Compound & Space group & System & Functional & Remark & Result \\
\hline
surface reaction SiHF$_{2}$(ads) → SiHF(ads) + F(ads) on C49-TiSi$_{2}$(021) with Si termination (lattice parameters a < c < b) & - & - & r2SCAN+rVV10//rev-vdW-DF2 & not checked against measurements & Δ$_{r}$E for separately adsorbed species 0.07 eV \\
α-niobium subcarbide & Pnma & - & optB88-vdW//rev-vdW-DF2 & not checked against measurements & ΔH$_{f}$(298 K), harmonic approximation -0.543 eV per atom \\
amorphous SiO$_{2}$ film surface with an areal OH density of 4.1/nm² & - & MoOF4 adsorbed on a full inhibitor layer of acetic acid (bound by AcOH + OH* → C2H3O2* + H2O; 3.4 per nm²), less one molecule per cell,, cell footprint 1.45 nm², gas pressure set to 10 Pa & transition-state theory on rev-vdW-DF2//r2SCAN+rVV10 & not checked against measurements; one patch of a glass that a learned potential made; the slab has a lower form; with estimated vibrations & log10 of the equilibrium site occupancy (fraction of sites) by the intact molecule at 400 °C, neglecting reactions -7.6 \\
tin-doped R3m InGaZnO$_{4}$ with a dopant concentration of 3.1×10²¹ cm⁻³ (25% of the indium sites) & - & ordered uncharged dopants in a crystal with separate gallium and zinc layers, r2SCAN-optimized lattice of the undoped material, spin-orbit effects ignored & LAK on r2SCAN geometries & not checked against measurements & v$_{doped}$/v$_{undoped}$ (band velocity at the Fermi surface, supercell folding corrected) 1; spectral weight of the unfolded band at the Fermi surface 95 %; projection of the band onto Sn atoms at the Fermi surface 9.6 %; site-projected band weight at the Fermi surface (replaced atom, before doping) 5.9 % \\
wurtzite AlN alloyed with Ga and La at 16.7% and 16.7% of the cation sites, respectively & - & 0 GPa, Al$_{32}$Ga$_{8}$La$_{8}$N$_{48}$ quasirandom supercell, single configuration, one polar domain & r2SCAN meta-GGA & not checked against measurements & elastic modulus C11 278 GPa; elastic modulus C12 123 GPa; elastic modulus C13 99 GPa; elastic modulus C33 306 GPa; elastic modulus C44 78 GPa \\
4H-carborundum & P6$_{3}$mc & complex of the N interstitial and interstitial C, 4H polytype, charge +1, Cs symmetry, local vibrational mode: the 3rd highest of 5 & HSE06 at r2SCAN's lattice & - & harmonic frequency ω 1298 cm^-1 \\
amorphous HfO$_{2}$ film with TiN(001) top and bottom electrodes & - & the stack's interface 2 & r2SCAN meta-GGA & one small model of the interface; the same calculation in HSE06 failed its lab check on electron barriers & metal/oxide valence band offset, E$_{F}$ − E$_{V}$(oxide) 3.70 eV \\
the gas-phase dissociative ionization e⁻ + PO2H → P(O)H⁺ + O + 2 e⁻ & - & - & ωB97M-V//ωB97X-D3(BJ) & not checked against measurements & reaction threshold energy from thermochemistry at 0 K 16.02 eV \\